Computed values

HfZrO4 (HZO) in Pc, #7, S_O, O site, CN = 2 Hf + 1 Zr, ⟨d⟩ = 2.11 Å, M = 1 μB (q = +1) and 0 μB (q = 0) | DD-r2SCAN (remark: one charge is never the lowest (negative U)) | transition level above valence band (+1/0) 1.88 eV | transition level below conduction band (+1/0) 4.45 eV
4H-SiC in P63mc, B on Si's site next to a vacancy of Si, in its lowest form at each charge | DD-r2SCAN (remark: the spin is unsure; the pair may not be bound; its two charges lie on unlike sites or axes; not checked against measurements) | transition level above valence band (-2/-3) 2.87 eV | pressure coefficient of the transition level's height above the valence band (-2/-3) 10 meV/GPa | pressure coefficient of the transition level's depth below the conduction band (-2/-3) -7 meV/GPa